First-principles data

Mg2SiSe4 (space group I-4, no. 82) by r2SCAN+rVV10 => calculated electronic band gap 2.78 eV
YMn3O5 (space group P3m1) by HSE06 => calculated electronic band gap 1.72 eV
Ru2TiO6 (space group P42/mnm, no. 136) by r2SCAN => calculated electronic band gap 0.18 eV
Ti3Fe4O12 (space group P1, no. 1) by r2SCAN+U => calculated electronic band gap 1.90 eV
ScCr3Te6 (space group P-31c) by HSE06 => calculated electronic band gap 0.00 eV
InYBa3Sb4 (space group Pnnm, no. 58) by HSE06 => calculated electronic band gap 0.82 eV
SnCoNiS4 (space group Pnma, no. 62) by r2SCAN+rVV10 => calculated electronic band gap 0.00 eV
SnOHBr (space group I-4, no. 82) by r2SCAN+rVV10 => calculated electronic band gap 3.18 eV